Nb8RaO14 [Pbam, orthorhombic] | r²SCAN | net magnetization: 0.0 μ_B/atom
ZrCuSiAs-type ZnLaAsO(102) surface | the study of adsorption in HSE06 (starting from r2SCAN's structures) | E_ads of CO (HSE06): -0.23 eV
GdIBr2 [C2/m] | rev-vdW-DF2 | net magnetization: 0.0 μ_B/atom
PdGa6 [Cmcm], (350) surface | r²SCAN | surface energy: 0.6 J/m^2
ScK5O4 [Pmmn, orthorhombic] | r2SCAN+rVV10 | density: 2.48 g cm⁻³ | energy relative to competing phases: 18 meV/atom | cohesive energy of the solid: 3.99 eV/atom
MgRu5Ga6 [Immm] | r²SCAN | mean atomic volume: 14 Å³/atom
Ga3Ni2La(30-31) surface [P6/mmm, hexagonal], NSP calculation | r²SCAN | surface energy: 1.3 J/m^2
Ga2TeS2 [I41md, tetragonal], neutral sulfur vacancy (V_S), S-rich chemical potentials | r2SCAN+rVV10 | E_f: 2.6 eV
Y2Ni4Ga3 [R-3m] | r²SCAN | density: 7.39 g cm⁻³ | energy relative to competing phases: 158 meV/atom | cohesive energy of the solid: 4.36 eV/atom | D(EF): 0.69 per eV per atom
Y5Zr3N8 [R-3m] | r²SCAN | shear modulus G: 148 GPa | Young's modulus of elasticity: 358 GPa
EuGe2-type CaSi2 [P-3m1] | rev-vdW-DF2 | net magnetization: 0.0 μ_B/atom
SnSc5(010) surface [Cmcm, orthorhombic] | r²SCAN | surface energy: 1.1 J/m^2
ScPdAg2 [I4/mmm] | r²SCAN | shear modulus G: 39 GPa | Young's modulus of elasticity: 105 GPa
AlNb2B6 [P6/mmm, hexagonal] | r²SCAN | mean atomic volume: 9 Å³/atom
SnRuLa3 [Pm, monoclinic] | r²SCAN (remark: the magnetic order is undecided) | net magnetization: 0.1 μ_B/atom
YbAu2In4 [P21/m] | r2SCAN+rVV10 | shear modulus G: 30 GPa | Young's modulus of elasticity: 80 GPa